Ge3S4Te2 [P3m1], -0.5% biaxial strain in the (0001) plane
functional: HSE06+D3(BJ)
calculated band gap: 0.0 eV

Au2 Sr1 Zn2 [P4/nmm, #129], on the lattice of SrAu2Al2
functional: r2SCAN meta-GGA
mean nearest-neighbor separation: 2.758 Å
first-shell ⟨d⟩ at the Zn site: 2.615 Å